First-principles data

clean (100)-oriented TiN surface, reaction Mo(cht)(CO)3 → C10H7MoO3* + H* (by C-H scission, on the surface's metal atoms; Mo(cht)(CO)3 = tricarbonyl(cycloheptatriene)molybdenum) at a full inhibitor layer of pyridine (bound by pyridine → C5H4N* + ½ H2; 4.5 per nm²), 1.78 nm² supercell | r²SCAN+rVV10 | Bader net atomic charge of the reacting Ti at the saddle point: 1.95 e | Bader net atomic charge of the reacting C at the saddle point: -0.40 e | Bader net atomic charge of the reacting H at the saddle point: 0.19 e
wurtzite-structure (B4) CoO(0001) with 5.7 bridging OH per nm², standing in for the native oxide of cobalt, reaction O-H* + Hf(NMe2)4 → O-Hf(NMe2)3* + HNMe2 (Hf(NMe2)4 = tetrakis(dimethylamido)hafnium) at a full inhibitor layer of butylphosphonic acid (bound by BuPO3H2 → PC4H10O3* + H*; 2.8 per nm²), less one molecule per cell,, A = 1.40 nm², P = 10 Pa | transition-state theory on r²SCAN+rVV10 (remark: not checked against measurements; a product has no bond to the surface, and might desorb; with estimated vibrations) | Arrhenius activation energy for desorption of the gaseous product at 250 °C: 0.49 eV | log10 of the pre-exponential factor for product desorption in s⁻¹ at 250 °C: 16.8 | log10 k_des (k_des in s⁻¹) for the gaseous product at 250 °C: 12.1
amorphous HfO2 surface with 6.7 F atoms per nm², reaction F* + HfCp(NMe2)3 → NMe2* + Hf(C5H5)F(NMe2)2 (HfCp(NMe2)3 = (cyclopentadienyl)tris(dimethylamido)hafnium), 1.19 nm² supercell | rev-vdW-DF2//r²SCAN+rVV10 (remark: not checked against measurements; one patch of a glass that a learned potential made; the slab has a lower form) | reaction energy with the products still adsorbed, referenced to the separated reactants: -1.30 eV | energy of the separated products relative to the separated reactants: -0.19 eV | reaction energy for desorption of the gaseous product: 1.11 eV
a-SiO2 with a surface OH coverage of 4.1 per nm², reaction O-H* + Ru(EtCp)2 → O-Ru(EtCp)* + EtCpH (Ru(EtCp)2 = bis(ethylcyclopentadienyl)ruthenium) at a full inhibitor layer of (tert-butyl)(dimethylamino)dimethylsilane (bound by SiMe2(tBu)(NMe2) + H* → SiC6H15* + C2H7N; 2.1 per nm²), less one molecule per cell,, A = 1.45 nm², P = 10 Pa | transition-state theory on r²SCAN+rVV10 (remark: not checked against measurements; a higher saddle may lie on the way; an unconfirmed saddle; one patch of a glass that a learned potential made; the slab has a lower form; with estimated vibrations) | Arrhenius activation energy of the surface reaction starting from the adsorbed state at 250 °C: 2.44 eV | log10 of the pre-exponential factor for the reaction from the adsorbed state in s⁻¹ at 250 °C: 11.1 | log10(k/s⁻¹) from the adsorbed state at 250 °C: -12.5 | decadic logarithm of the reverse reaction rate constant, k in s⁻¹, at 250 °C: 8.3 | log10 γ (γ = reaction probability per collision) at 250 °C: -23.1